DFT results

calcium zinc oxysulfide (CaZnOS) (space group P63mc, no. 186), under uniaxial strain of +0.75% in the [11-20] direction; MACE-MPA-0 (machine-learned potential); energy relative to the unstrained cell 0.286 meV/atom; uniaxial stress, positive in tension 0.681 GPa
3R-tungsten disulfide, shear strain of +4.5% between the [1-100] and [11-20] directions; GFN1-xTB (tight binding); energy relative to the unstrained cell 8.997 meV/atom; shear stress 3.780 GPa
FrRbAg2Te2 (space group P-3m1), +2.25% shear strain between [11-20] and [1-100]; GGA-PBEsol; energy relative to the unstrained cell 1.019 meV/atom; shear stress 0.407 GPa
tetradymite-type Bi2Te2Se (space group R-3m), +1.8% shear strain between [11-20] and [1-100]; r2SCAN+D4; energy relative to the unstrained cell 0.921 meV/atom; shear stress 0.492 GPa
alpha-strontium metasilicate (space group C2/c, no. 15), (100) in-plane biaxial strain of +0.8%; rigid-ion Morse (force field); energy relative to the unstrained cell 0.656 meV/atom; mean in-plane stress, positive in tension 0.848 GPa
TiPt2S3Se3 (space group Cm), -1.5% biaxial strain in the (001) plane; r2SCAN+D3(BJ); energy relative to the unstrained cell 4.965 meV/atom; mean in-plane stress, positive in tension -2.633 GPa
InAgPdCo (space group Pmmm, no. 47), shear strain of +1.5% between the [001] and [010] directions; CHGNet 0.3.0 (machine-learned potential) (remark: doubtful: it relaxed to a cell whose proportions differ from the given one's by over 8%); energy relative to the unstrained cell 0.555 meV/atom; shear stress 0.750 GPa
Au2Pt (space group C2/m, no. 12), under uniaxial strain of +2.4% in the [100] direction; r²SCAN (remark: doubtful); energy relative to the unstrained cell 1.589 meV/atom
Ge2Sn2S3Se (space group R3m), +2.25% shear strain between [1-100] and [0001]; PBE0 (remark: doubtful: it relaxed to a cell whose proportions differ from the given one's by over 8%); energy relative to the unstrained cell 0.750 meV/atom; shear stress 0.477 GPa
Mo2CaO5 (space group P21/m, no. 11), +3% equibiaxial strain in (100), other strain components zero; HSE03; energy relative to the unstrained cell 21.78 meV/atom; mean in-plane stress, positive in tension 8.217 GPa
α-beryllium oxide, (10-10) in-plane biaxial strain of +2%; GGA-PBEsol; energy relative to the unstrained cell 7.812 meV/atom; mean in-plane stress, positive in tension 9.221 GPa
HgCdC4N4S4 (space group I-4), +3% uniaxial strain along [100], other dimensions held; r²SCAN; energy relative to the unstrained cell 1.348 meV/atom; uniaxial stress, positive in tension 0.687 GPa
Ce2N2Se (space group P-3m1, no. 164), (0001) in-plane biaxial strain of -2%; GGA-PBEsol; energy relative to the unstrained cell 11.77 meV/atom; mean in-plane stress, positive in tension -5.202 GPa
gallium niobate (GaNbO4) (space group F-43m, no. 216), under uniaxial strain of +0.75% in the [110] direction; GGA-PBEsol; energy relative to the unstrained cell 0.223 meV/atom; uniaxial stress, positive in tension 0.383 GPa
Al3NP2 (space group P-4m2, no. 115), under uniaxial strain of +1.5% in the [001] direction; PET-MAD-S 1.6 (machine-learned potential); energy relative to the unstrained cell 1.209 meV/atom; uniaxial stress, positive in tension 1.632 GPa
In2GaN3 (space group P-3m1), +1% biaxial strain in the (0001) plane; GGA-PBEsol; energy relative to the unstrained cell 2.826 meV/atom; mean in-plane stress, positive in tension 4.078 GPa